Computed values

ordered In0.5Al0.5Bi [Amm2, #38] | PW91 | bulk modulus B: 43 GPa
Ag8Cu7Al [P3m1], +1.5% uniaxial strain along [11-20] | PET-OMat-S (machine-learned potential) | average volume per atom: 15.2 Å^3/atom
ScIn3O6 [Cm, #8] | MACE-MPA-0 (machine-learned potential) | average volume per atom: 13.4 Å^3/atom
CuZnSn2O6 [R3, #146] | SevenNet-0 (machine-learned potential) | ΔHf: -1.32 eV per atom
TaCrN2 [P-6m2, #187] | DFT-PBEsol (remark: not the ground state) | D(E) averaged from about 0.2 eV below to about 0.2 eV above EF: 0.607 states/eV per atom | Fermi-surface average of vF: 1.921 10⁵ m/s | spin polarisation in the vicinity of the Fermi level: 80.48 % | highest spin magnetic moment among all atomic sites: 0.947 μ_B
WMo2 [P-3m1, #164], +3% uniaxial strain along [0001] | DFT-PBEsol | min. optical phonon freq. at Γ (imag. as negative): 182.5 cm^-1
TaNbN2 [C2], -3.6% uniaxial strain along [100] | PET-OMat-S (machine-learned potential) | energy relative to the unstrained structure: 25.28 meV atom⁻¹ | tension-positive uniaxial stress: -21.28 GPa
AlBNSb [R3m] | DFT (LDA) | theoretical VBM–CBM gap: 0.00 eV